Calculations on BiBaO$_{3}$ (Pnnm) with r²SCAN yield a formation energy from the elements of -1.92 eV per atom. Calculations on Sn$_{3}$Ta$_{3}$Ti$_{9}$C$_{8}$As$_{3}$ (Pm) with GGA-PBEsol yield a formation energy from the elements of -0.79 eV per atom. With HSEsol, we obtain for Si$_{16}$C$_{15}$N (Cm) a formation energy from the elements of -0.30 eV per atom. Calculations on BaLa3Ga4 (Pmmm) with r2SCAN+rVV10 yield a formation energy from the elements of -0.61 eV per atom. Calculations on SnW$_{2}$Ta$_{3}$ (P4/nmm) with r2SCAN+rVV10 yield a formation energy from the elements of 0.00 eV per atom. Calculations on WSr$_{2}$O$_{5}$ (Pnma) with r2SCANh yield a formation energy from the elements of -2.94 eV per atom. Calculations on NiCo (P4/nmm) with r²SCAN yield a formation energy from the elements of 0.00 eV per atom. Calculations on PtBi$_{3}$Ge$_{2}$O$_{11}$ (P222) with r²SCAN yield a formation energy from the elements of -1.35 eV per atom. Calculations on Au$_{2}$Ti$_{3}$C$_{2}$ (R$\bar{3}$m) with GGA-PBEsol yield a formation energy from the elements of -0.73 eV per atom. With r²SCAN, we obtain for SnPtPd$_{5}$Si$_{2}$ (P2$_{1}$2$_{1}$2$_{1}$) a formation energy from the elements of -0.63 eV per atom. With r²SCAN, we obtain for CaYScO4 (Pnma) a formation energy from the elements of -3.66 eV per atom. With HSE, we obtain for Ge$_{3}$F$_{8}$ (P2$_{1}$/c) a formation energy from the elements of -2.30 eV per atom. Calculations on Ac$_{6}$AsS$_{5}$ (P6$_{3}$/mmc) with r²SCAN yield a formation energy from the elements of -2.19 eV per atom. Calculations on GaRbPo$_{2}$ (I4/mcm) with HSE yield a formation energy from the elements of -0.65 eV per atom. With HSEsol, we obtain for Ga$_{4}$In$_{2}$Si$_{3}$O$_{15}$ (P2$_{1}$/m) a formation energy from the elements of -2.28 eV per atom. With HSE, we obtain for chalcopyrite BeGeAs$_{2}$ a formation energy from the elements of -0.25 eV per atom. With HSE, we obtain for rhombohedral Hf2CaBaO6 (R3, #146) a formation energy from the elements of -3.42 eV per atom. Calculations on AlBeGdO$_{4}$ (Pnma) with r²SCAN yield a formation energy from the elements of -3.25 eV per atom. Calculations on NiLaO$_{3}$ (R$\bar{3}$) with r²SCAN yield a formation energy from the elements of -2.44 eV per atom. Calculations on Pb$_{13}$In$_{2}$Ca$_{5}$ (P4/m) with r²SCAN yield a formation energy from the elements of -0.40 eV per atom. Calculations on InO (I4/mmm) with rev-vdW-DF2 yield a formation energy from the elements of -1.41 eV per atom. Calculations on Hf5Sn4 (P63/mcm) with r²SCAN yield a formation energy from the elements of -0.44 eV per atom. Calculations on BaSr$_{2}$O$_{6}$ (C2/m) with r²SCAN yield a formation energy from the elements of -2.08 eV per atom. With r²SCAN, we obtain for Be$_{2}$Pt$_{3}$Ni (P4/mmm) a formation energy from the elements of -0.46 eV per atom.